Simulation summary

Sr2AgO6I (space group Fm-3m, #225) by DFT-PBE → calculated VBM–CBM gap 0.00 eV